Simulation summary

Zr3Cu4Si4 (Immm) by fully quasi-harmonic phonons in HSE06 (with r²SCAN's k-mesh correction) => full-QHA orientation-averaged linear expansion coefficient αL at 300 K with the HSE06 hybrid functional 10.5 10⁻⁶/K
orthorhombic MgAl2GeN4 (Pmn2_1) by fully quasi-harmonic phonons in HSE06 (with r²SCAN's k-mesh correction) => full-QHA orientation-averaged linear expansion coefficient αL at 300 K with the HSE06 hybrid functional 3.5 10⁻⁶/K
In2TeO6 (P321) by fully quasi-harmonic phonons in HSE06 (with r²SCAN's k-mesh correction) => full-QHA orientation-averaged linear expansion coefficient αL at 300 K with the HSE06 hybrid functional 5.0 10⁻⁶/K
MgZnS2 (Pna21) by fully quasi-harmonic phonons in HSE06 (with r²SCAN's k-mesh correction) => full-QHA orientation-averaged linear expansion coefficient αL at 300 K with the HSE06 hybrid functional 6.7 10⁻⁶/K